Computed values

NH2/NH-terminated amorphous Si3N4 (4.3 NH2/nm², 4.3 NH/nm²), reaction [C5HF6O2]* + Ru(EtCp)2 → EtCp* + [C5HF6O2]Ru(EtCp) (Ru(EtCp)2 = bis(ethylcyclopentadienyl)ruthenium) at a full inhibitor layer of hexafluoroacetylacetone (enol) (bound by Hhfac + NH2* → C5HO2F6* + NH3; 1.7 per nm²), less one molecule per cell,, 1.16 nm² cell, gas at 10 Pa; transition-state theory on HSE06-D3(BJ)//r2SCAN+rVV10 (remark: not checked against measurements; from a constrained structure, not a true saddle; its edge-sharing tetrahedra may be unusually reactive; one patch of a glass that a learned potential made; the final products' energy is unknown; the slab has a lower form; with estimated vibrations); log10 of the net rate per site in s⁻¹, ignoring competing reactions (150 °C) -60.7; log10 of the net rate per site in s⁻¹, ignoring competing reactions (250 °C) -49.3; log10 of the net rate per site in s⁻¹, ignoring competing reactions (350 °C) -41.6
methylated amorphous SiO2 with 2.8 Si-CH3/nm² and 1.4 OH/nm² (model of SiOCH), reaction O-H* + Zr(NMe2)4 → O-Zr(NMe2)3* + HNMe2 (Zr(NMe2)4 = tetrakis(dimethylamido)zirconium), 1.45 nm² cell, gas at 10 Pa; transition-state theory on optB88-vdW//r2SCAN+rVV10 (remark: r2SCAN+rVV10 missed its lab check on sticking probabilities; an upper limit; no saddle was found; one patch of a glass that a learned potential made; the slab may have a lower form); log10 of the net rate per site in s⁻¹, ignoring competing reactions (150 °C) 4.2; log10 of the net rate per site in s⁻¹, ignoring competing reactions (250 °C) 4.1; log10 of the net rate per site in s⁻¹, ignoring competing reactions (350 °C) 4.1; log10 of the net rate per site in s⁻¹, ignoring competing reactions (450 °C) 4.1
bare Ru(0001) slab, reaction Ru(tmm)(CO)3 → Ru(tmm)(CO)2* + CO* (Ru(tmm)(CO)3 = tricarbonyl(trimethylenemethane)ruthenium) at a full inhibitor layer of aniline (bound by aniline → C6H6N* + ½ H2; 1.9 per nm²), 1.57 nm² cell, gas at 10 Pa; transition-state theory on r2SCAN+rVV10 (remark: not checked against measurements; the product can fall back, so it assumes a further step that takes 1 s; with estimated vibrations); log10 of the net rate per site in s⁻¹, ignoring competing reactions (150 °C) 2.7; log10 of the net rate per site in s⁻¹, ignoring competing reactions (250 °C) 2.2; log10 of the net rate per site in s⁻¹, ignoring competing reactions (350 °C) 1.8
amorphous MoO3 with 4.1 OH per nm² (a model of molybdenum's native oxide), reaction OH* + Hacac → acac* + H2O (Hacac = acetylacetone (enol)), 1.46 nm² cell, gas at 10 Pa; transition-state theory on HSE06-D3(BJ)//r2SCAN+rVV10 (remark: r2SCAN+rVV10 missed its lab check on sticking probabilities; a structure isn't fully relaxed; an upper limit; one patch of a glass that a learned potential made); log10 of the net rate per site in s⁻¹, ignoring competing reactions (150 °C) 4.0; log10 of the net rate per site in s⁻¹, ignoring competing reactions (250 °C) 3.2; log10 of the net rate per site in s⁻¹, ignoring competing reactions (350 °C) 2.5; log10 of the net rate per site in s⁻¹, ignoring competing reactions (450 °C) 2.0